DFT results

## gaseous CuCp(NH3)⁺, doublet, cation of: ammine(cyclopentadienyl)copper
ωB97X-D3(BJ) results
distance from the Cu centre to the nearest ligand C atom: 2.182 angstrom
longest centre–ligand distance r_max(Cu–C): 2.271 angstrom
Cu-N internuclear distance: 1.977 angstrom
Cg–Cu–N angle (Cg = Cp ring centroid): 164 degrees

## gaseous CuCp(py)⁺, doublet, cation of: (cyclopentadienyl)(pyridine)copper
ωB97X-D3(BJ) results
distance from the Cu centre to the nearest ligand C atom: 2.160 angstrom
longest centre–ligand distance r_max(Cu–C): 2.290 angstrom
Cu-N internuclear distance: 1.934 angstrom
Cg–Cu–N angle (Cg = Cp ring centroid): 159 degrees